Simulation summary

HSE06 run on H interstitial in amorphous In-Mg-O (In:Mg = 5:1) (remark: a learned potential made the glass; not checked against measurements; the RPA puts such levels lower in energy; some of its traps are shallow in r2SCAN, and may ionise in a larger cell) finished: site-to-site variation (standard deviation) of the +1/-1 defect level = 0.21 eV, σ of ε(+1/-1) over sites, after any downhill hop at each charge = 0.22 eV
HSE06 run on H interstitial in amorphous In-Nb-O (In:Nb = 5:1) (remark: a learned potential made the glass; not checked against measurements; the RPA puts such levels lower in energy; single trapped electrons weren't searched, and may be lower in hybrids; some of its traps are shallow in r2SCAN, and may ionise in a larger cell) finished: site-to-site variation (standard deviation) of the +1/-1 defect level = 0.24 eV, σ of ε(+1/-1) over sites, after any downhill hop at each charge = 0.22 eV
HSE06 run on F_O defect in a-Ga-Zn-O (Ga/Zn = 1/1) (remark: a learned potential made the glass; not checked against measurements; some of its traps are shallow in r2SCAN, and may ionise in a larger cell) finished: site-to-site variation (standard deviation) of the +1/-1 defect level = 0.22 eV
DD-PBE0 run on oxygen vacancy in amorphous In–W–Zn–O (In:W:Zn = 3:1:2) (remark: a learned potential made the glass; not checked against measurements; single trapped electrons weren't searched, and may be lower in hybrids; some of its traps are shallow in r2SCAN, and may ionise in a larger cell; at some sites another trap is over 1 eV lower) finished: site-to-site variation (standard deviation) of the +2/0 defect level = 0.37 eV, σ of ε(+2/0) over sites, after any downhill hop at each charge = 0.27 eV
DD-PBE0 run on an O vacancy holding one H in amorphous In2O3 (in cells of 150 atoms) (remark: a learned potential made the glass; not checked against measurements; leaves out sites that trap nothing; some of its traps are shallow in r2SCAN, and may ionise in a larger cell) finished: site-to-site variation (standard deviation) of the +1/-1 defect level = 0.49 eV, σ of ε(+1/-1) over sites, after any downhill hop at each charge = 0.39 eV